Computed values

Formula  Space group  System  Method  Formation energy [eV per atom]
SrSn2Sb2As4  P3m1, #156  -  DFT (r2SCAN)  -0.34
PtAu2MoO6  C2/c, #15  -  DFT (r2SCAN)  -0.89
Ti2Se5  R-3m  -  r2SCAN+rVV10  -0.89
In2RuO5  P-1, #2  -  DFT (r2SCAN)  -1.47
PtCu2P2  Cmcm, #63  spin polarisation off  r2SCAN+rVV10  0.18
Y2MgO4  Pbam, #55  -  DFT (r2SCAN)  -3.48
Cu3Pt2AlIr6S16  I-42m, #121  -  hybrid DFT (HSE06)  -0.61
LuMgTiH7  P-1  -  r2SCAN+rVV10  -0.49